DFT results

Calculations on alpha-Zn3P2O8 [C2/c] with r2SCAN shifted to the HSE06 gap yield a long-wavelength refractive index of 1.62, an optical permittivity ε_opt of 2.62, a refractive index at 589 nm of 1.63, a birefringence in the long-wavelength limit of 0.016, a birefringence (λ = 589 nm) of 0.017 and an Abbe's number of 68.

With r²SCAN, we obtain for MgBiF5 [P21/c] an abs(CQ) for Mg of 5.35 MHz and a highest pure quadrupole resonance frequency of magnesium of 1.53 MHz.

With r2SCAN+rVV10, we obtain for BaSiP2 [I-42d] a Ba-site Vzz of 4.87 ×10²¹ V/m², an EFG asymmetry parameter η at the Ba site of 0.00, an abs(CQ) for Ba of 27.8 MHz, a highest pure quadrupole resonance frequency of barium of 13.9 MHz, a Si-site Vzz of 2.39 ×10²¹ V/m² and an EFG asymmetry parameter η at the Si site of 0.00.

With r²SCAN, we obtain for Ti4CoSn [P4/mcc] a Ti-site Vzz of 2.22 ×10²¹ V/m², an EFG asymmetry parameter η at the Ti site of 0.27, an abs(CQ) for Ti of 13.3 MHz, a highest pure quadrupole resonance frequency of titanium of 2.82 MHz, a Co-site Vzz of 1.80 ×10²¹ V/m² and an EFG asymmetry parameter η at the Co site of 0.00.

With r2SCAN+U, we obtain for LaScNpO6 [P-31c] a calculated Eg^dir of 2.81 eV and a calculated Eg (with SOC) of 2.50 eV.

Calculations on Zn6Cu5Pt [Cmmm] with r²SCAN yield a perceptual lightness L* of 88, a CIELAB a* of 9, a CIELAB b* (+ yellow, − blue) of 25 and a CIE 1976 a,b chroma of 27.

Calculations on C5H11NO [Fdd2] with r2SCAN+rVV10 yield a mean C Bader volume of 7.6 Å3, a mean H Bader volume of 6.3 Å3, a mean O Bader volume of 15.8 Å3 and a mean N Bader volume of 12.5 Å3.

With r²SCAN, we obtain for AlZnHf [Imma] a ρλ along the worst axis of 21.7 ×10⁻¹⁶ Ω m².

Calculations on AgPtPd2 [Cmmm] with r²SCAN yield a ρλ along the worst axis of 8.27 ×10⁻¹⁶ Ω m².

With r²SCAN, we obtain for AlCoFe [P3m1] a spontaneous magnetization of 1.10 T and a spin polarisation at the Fermi level of -38 %.

Calculations on TiPtSr2O6 [P21/c] with r²SCAN yield an abs(CQ) for Ti of 1.33 MHz and a highest pure quadrupole resonance frequency of titanium of 0.279 MHz.

Calculations on Ag2Ba5N2 [C2/m] with r2SCAN+rVV10 yield an Ag-site Vzz of -4.74 ×10²¹ V/m², an EFG asymmetry parameter η at the Ag site of 0.03, a N-site Vzz of 0.61 ×10²¹ V/m², an EFG asymmetry parameter η at the N site of 0.57, an abs(CQ) for N of 0.301 MHz and a highest pure quadrupole resonance frequency of nitrogen of 0.269 MHz.